Calculations on orthorhombic Pb1 S5 Sn2 (space group Pnma) with r²SCAN+rVV10 yield an effective electron mass mn* in the direction of lowest mass of 0.26 mₑ, a conduction-band density of states effective mass of 1.32 mₑ, an energy separation to the next conduction band at the CBM of 0.00 eV, a minimum energy separation to the next conduction band for states near the CBM of 0.00 eV, an abs(Ec↑ − Ec↓) of 0.00 eV and a hole effective mass in the lightest direction of 0.41 mₑ. Calculations on orthorhombic Bi1 O10 Ta3 (space group Pmm2) with r²SCAN yield an effective electron mass mn* in the direction of lowest mass of 0.47 mₑ, an energy separation to the next conduction band at the CBM of 2.47 eV, a minimum energy separation to the next conduction band for states near the CBM of 2.45 eV, an abs(Ec↑ − Ec↓) of 0.00 eV, a hole effective mass in the lightest direction of 1.43 mₑ and an energy separation to the next band at the valence band maximum of 0.02 eV. Calculations on trigonal Ge1 S3 Sc1 (space group P-31m) with r²SCAN+rVV10 yield an effective electron mass mn* in the direction of lowest mass of 0.84 mₑ, an electron effective mass in the heaviest direction of 4.43 mₑ, an energy separation to the next conduction band at the CBM of 0.97 eV, a minimum energy separation to the next conduction band for states near the CBM of 0.82 eV, an abs(Ec↑ − Ec↓) of 0.00 eV and a hole effective mass in the lightest direction of 1.18 mₑ. Calculations on cubic Br1 S1 W1 (space group F-43m) with r²SCAN+rVV10 yield an effective electron mass mn* in the direction of lowest mass of 0.82 mₑ, an electron effective mass in the heaviest direction of 0.82 mₑ, an energy separation to the next conduction band at the CBM of 0.90 eV, a minimum energy separation to the next conduction band for states near the CBM of 0.79 eV, an abs(Ec↑ − Ec↓) of 0.00 eV and a hole effective mass in the lightest direction of 7.83 mₑ. With r²SCAN+rVV10, we obtain for monoclinic I6 Pt1 Tl2 (space group P2_1/c) an effective electron mass mn* in the direction of lowest mass of 0.58 mₑ, an electron effective mass in the heaviest direction of 0.66 mₑ, a conduction-band density of states effective mass of 0.91 mₑ, an energy separation to the next conduction band at the CBM of 0.98 eV, a minimum energy separation to the next conduction band for states near the CBM of 0.00 eV and an abs(Ec↑ − Ec↓) of 0.00 eV. Calculations on ZrSnSi2Se6 (space group P312) with r²SCAN+rVV10 yield an effective electron mass mn* in the direction of lowest mass of 2.12 mₑ, an electron effective mass in the heaviest direction of 3.75 mₑ, an energy separation to the next conduction band at the CBM of 0.49 eV, a minimum energy separation to the next conduction band for states near the CBM of 0.09 eV, an abs(Ec↑ − Ec↓) of 0.00 eV and a hole effective mass in the lightest direction of 0.64 mₑ. With r²SCAN+rVV10, we obtain for rhombohedral Ge1 Hf4 Se9 (space group R-3m) an effective electron mass mn* in the direction of lowest mass of 0.23 mₑ, an electron effective mass in the heaviest direction of 0.40 mₑ, an energy separation to the next conduction band at the CBM of 0.17 eV, a minimum energy separation to the next conduction band for states near the CBM of 0.08 eV, an abs(Ec↑ − Ec↓) of 0.00 eV and a hole effective mass in the lightest direction of 0.81 mₑ. Calculations on PbLa2S4 (space group I-42d) with r²SCAN+rVV10 yield an effective electron mass mn* in the direction of lowest mass of 0.42 mₑ, an electron effective mass in the heaviest direction of 0.96 mₑ, a conduction-band density of states effective mass of 1.04 mₑ, an energy separation to the next conduction band at the CBM of 0.59 eV, a minimum energy separation to the next conduction band for states near the CBM of 0.36 eV and an abs(Ec↑ − Ec↓) of 0.00 eV.